{"formula": "LaScZn10", "sg": "Pmmm", "xc": "r²SCAN", "ħω_p (intraband, unscreened) [eV]": 4.13, "smallest eigenvalue of the unscreened plasma frequency tensor [eV]": 3.66, "lowest plasmon energy [eV]": 12.38, "solar-weighted absorptance of an optically thick sample [%]": 40, "visible light transmittance of a 10 nm film [%]": 18, "hyperbolic window width [eV]": 0.00}
{"formula": "Zr4NiCu", "sg": "I422", "xc": "r²SCAN", "ħω_p (intraband, unscreened) [eV]": 3.33, "smallest eigenvalue of the unscreened plasma frequency tensor [eV]": 3.20, "lowest plasmon energy [eV]": 8.88, "−ε_1/ε_2 at 633 nm": 0.60, "solar-weighted absorptance of an optically thick sample [%]": 33, "visible light transmittance of a 10 nm film [%]": 24}